- Cr3Si-type Mo3Pt, -0.8% [111] uniaxial strain: WC calculated band gap 0.0 eV; vs experiment: unstrained Mo3Pt (A15, Pm-3n): band gap 0 eV (a metal, no gap)
- ordered Mg0.375Cd0.125Zn0.5Te (Pm): PBE+D3(BJ) calculated band gap 1.2 eV